Computed values

orthorhombic SrCaSi in No. 62, (100) slab, 8.1 Å film
functional: DFT-PBE
electron affinity: 2.04 eV